Calculated properties

orthorhombic VO$_2$ (space group Pna2$_1$, no. 33) | r2SCAN+U | density: 4.18 g cm⁻³ | energy above the convex hull of competing phases: 72 meV per atom; vs measured: VO2 (P21/c): density 4.65 g/cm³ (specific gravity)
ScNbIn2 (space group P4/mmm) | r²SCAN | largest atomic magnetic moment: 0.51 μB | spontaneous magnetization: 0.09 T | absolute spin polarisation at the Fermi level: 29 % | magnetic energy difference ΔE = E$_{other}$ − E$_{FM}$ (lowest-energy other order): 0.4 meV per magnetic atom
tetragonal CeBeB$_5$ (space group I4/mmm, no. 139) | r²SCAN | mean atomic volume: 10.8 Å3/atom
La3Bi5O8Te4 (space group Cm) | HSE | calculated minimum direct band gap: 1.66 eV
monoclinic Ni$_3$Fe$_9$O$_{16}$ (space group P2, no. 3) | r2SCAN+U | calculated minimum direct band gap: 1.03 eV
tetragonal ZnScF$_5$ (space group I4$_1$md, no. 109) | GGA-PBE | density: 3.12 g cm⁻³ | energy above the convex hull of competing phases: 64 meV per atom | cohesive energy of the solid: 4.76 eV atom⁻¹
orthorhombic CeIrSi (space group Pnma, no. 62), temperature: 1200 | PET-OMat | mean linear thermal expansion coefficient from 300 to 1200 K by molecular dynamics with a universal interatomic potential: 13.5 ppm/°C | difference between the highest and lowest axial thermal expansion coefficients over 300–1200 K from molecular dynamics with a universal machine-learning potential: 15.8 ppm/°C
beta-NaFeO$_2$ | PBEsol+DMFT at 600 K | magnetic-ion share of the DOS at whichever edge of that gap has the smaller share: 47 %